tetragonal MgVGe (P4/nmm), pressure: 4 GPa
functional: vdW-DF3-opt1
D(E) averaged from about 0.2 eV below to about 0.2 eV above E$_{F}$: 0.506 states/eV per atom

rhombohedral NiCuAl$_{2}$ (R3m)
functional: revTPSS
D(E) averaged from about 0.2 eV below to about 0.2 eV above E$_{F}$: 0.351 states/eV per atom

cubic LaGa$_{2}$ (Fd-3m)
functional: r2SCAN
D(E) averaged from about 0.2 eV below to about 0.2 eV above E$_{F}$: 0.516 states/eV per atom
Drude plasma energy ħω_p averaged over directions: 3.943 eV
mean ρ$_{0}$ × λ over crystal directions: 15.77 10⁻¹⁶ Ω m²

Heusler MnCo$_{2}$Si (Fm-3m)
functional: LAK
D(E) averaged from about 0.2 eV below to about 0.2 eV above E$_{F}$: 0.268 states/eV per atom
average v$_{F}$: 6.006 10⁵ m/s
near-E$_{F}$ spin polarization: 89.50 %
maximum spin magnetic moment on a single atom: 3.208 μB
measured: ordered moment = 3.57 μB (Heusler, for Mn)